First-principles data

Calculations on Mn_{Zn} in AgZn2AlTe4 (I-42m, no. 121) (at the allowed chemical potentials that minimize its formation energy) with r2SCAN+rVV10 with HSE06 band edges yield a ΔH_f (E_F = E_VBM + E_g/2) of 0.06 eV.

Calculations on Nb_{Ti} in Ti3O3N2 (Cm, no. 8) (Wyckoff position 2a at (0.73, 0, 0.89), chemical potentials set by the host's decomposition phases) with r2SCAN with HSE06 band edges (remark: further charges may be stable) yield a ΔH_f (E_F = E_VBM + E_g/2) of -0.63 eV.

With r2SCAN with HSE06 band edges, we obtain for Pb_{Bi} in Bi2Si2O7 (C2/m, no. 12) (at the allowed chemical potentials that minimize its formation energy) a ΔH_f (E_F = E_VBM + E_g/2) of -0.16 eV.

With r2SCAN with HSE06 band edges, we obtain for H_{i} in Ba3ZnON2 (P4/mmm, no. 123) (at the allowed chemical potentials that minimize its formation energy) a ΔH_f (E_F = E_VBM + E_g/2) of 0.15 eV.

With r2SCAN with HSE06 band edges, we obtain for Cl_{F} in Ba(PF6)F (P-1, no. 2) (2i site at (0.28, 0.59, 0.59), under the growth conditions most favorable for the defect) (remark: further charges may be stable) a ΔH_f (E_F = E_VBM + E_g/2) of 0.73 eV.

Calculations on Mg_{Ta} in magnesium ditantalate (P42/mnm, no. 136) (at the allowed chemical potentials that minimize its formation energy) with r2SCAN with HSE06 band edges (remark: further charges may be stable) yield a ΔH_f (E_F = E_VBM + E_g/2) of 0.75 eV.

Calculations on Fe_{Ga} in InGa3O6 (P-1, no. 2) (2i site at (0.42, 0.69, 0.82), under the growth conditions most favorable for the defect) with r2SCAN with HSE06 band edges yield a ΔH_f (E_F = E_VBM + E_g/2) of 0.22 eV.

With r2SCAN with HSE06 band edges, we obtain for Al_{Hf} in HfTi3O8 (P-1, no. 2) (at the allowed chemical potentials that minimize its formation energy) a ΔH_f (E_F = E_VBM + E_g/2) of 0.89 eV.

Calculations on Nb_{Ti} in TiSi2O6 (C2/c, no. 15) (at the allowed chemical potentials that minimize its formation energy) with r2SCAN with HSE06 band edges yield a ΔH_f (E_F = E_VBM + E_g/2) of -0.88 eV.

With r2SCAN with HSE06 band edges, we obtain for Zr on Ho's site in CsK2Ho(PO4)2 (P-3m1) (in the growth that favours it most) a ΔH_f (E_F = E_VBM + E_g/2) of -0.26 eV.

Calculations on La on Ba's site in Ba2PtZrO6 (Fm-3m) (in the growth that favours it most) with r2SCAN with HSE06 band edges (remark: further charges may be stable) yield a ΔH_f (E_F = E_VBM + E_g/2) of 0.62 eV.

Calculations on Ge_{B} in gamma-BIBO (lattice site 4e (0.32, 0.66, 0.79), growth environment where the defect forms most readily) with r2SCAN with HSE06 band edges yield a ΔH_f (E_F = E_VBM + E_g/2) of 1.24 eV.

With r2SCAN with HSE06 band edges, we obtain for Tm_{Na} in NaLi3SiO4 (I41/a, no. 88) (at the allowed chemical potentials that minimize its formation energy) (remark: further charges may be stable) a ΔH_f (E_F = E_VBM + E_g/2) of -0.12 eV.

With r2SCAN with HSE06 band edges, we obtain for Gd_{Y} in trigonal yttrium oxide fluoride (at the allowed chemical potentials that minimize its formation energy) (remark: further charges may be stable) a ΔH_f (E_F = E_VBM + E_g/2) of 0.03 eV.

Calculations on Mn on Ca's site in Ba2CaC6O6N6 (R-3) (in equilibrium with the phases into which the crystal would decompose) with r2SCAN with HSE06 band edges (remark: further charges may be stable) yield a ΔH_f (E_F = E_VBM + E_g/2) of 0.72 eV.

Calculations on Co_{Mg} in Mg3ZnO4 (P-43m, no. 215) (at the allowed chemical potentials that minimize its formation energy) with r2SCAN with HSE06 band edges (remark: further charges may be stable) yield a ΔH_f (E_F = E_VBM + E_g/2) of 0.02 eV.